crystal, functional, remark, nearest-neighbor Cu distance at the lowest-energy site [Å], "adatom height at the lowest-energy site, relative to the outermost atom of the clean surface [Å]", Bader charge in the ground-state adsorption site [e], adatom spin moment magnitude (Hirshfeld) at the preferred adsorption site [Bohr magnetons]
a single Cu adatom on Cu(100) with Sb in a quarter of its top layer, r2SCAN+rVV10, "the adatom is metastable, as it's lower once it enters or rearranges the surface; the added element's arrangement is assumed", 2.35, 1.09, 0.03, 0.00